Compound & Case & Functional & Remark & Result \\
\hline
anatase TiO2(001) bearing 4.7 terminal OH groups per nm², after uptake of 3.1 HF per nm² & 1.28 nm² cell & r²SCAN+rVV10 & from a provisional projection & average Ti-O back-bond ICOHP before surface modification (bonds that stay intact, surface Ti that receives 1 added F) -4.69 eV; mean ICOHP of the intact Ti–O back bonds after modification, for surface Ti bonded to 1 added F -4.66 eV \\
SiO2(0001) α-quartz slab, initially clean with siloxane termination, following replacement of oxygen by fluorine (3.5 O nm⁻², 2 F for each) & 1.44 nm² cell & r²SCAN+rVV10 & a rebuilt layer, which a real surface needn't reach; from a provisional projection & average Si-O back-bond ICOHP before surface modification (bonds that stay intact, surface Si that receives 1 added F) -9.12 eV; mean ICOHP of the intact Si–O back bonds after modification, for surface Si bonded to 1 added F -9.09 eV \\
a rearranged form of amorphous InGaZnO4 with OH, after adsorbing 3.4 HF per nm² & 1.16 nm² cell & r²SCAN+rVV10 & a rebuilt layer, which a real surface needn't reach; from a provisional projection; one patch of a glass that a learned potential made & average Zn-O back-bond ICOHP before surface modification (bonds that stay intact, surface Zn that receives 1 added F) -1.69 eV; mean ICOHP of the intact Zn–O back bonds after modification, for surface Zn bonded to 1 added F -1.68 eV \\